Computed values

## MgHg3ZnTe5 (R3m, no. 160), (11-20) surface plane, film thickness 9.1 Å
DFT-PBEsol results
surface energy γ: 0.21 J m-2

## NaAg2Cl3 (I4/mmm)
DFT-PBEsol results
elastic modulus C13: 33.88 GPa
elastic modulus C33: 72.15 GPa
elastic modulus C44: 8.65 GPa
Hill-averaged Poisson ratio: 0.383
longitudinal sound velocity v_l (polycrystalline): 3.602 km s⁻¹
transverse sound velocity v_t of the polycrystalline aggregate: 1.568 km s⁻¹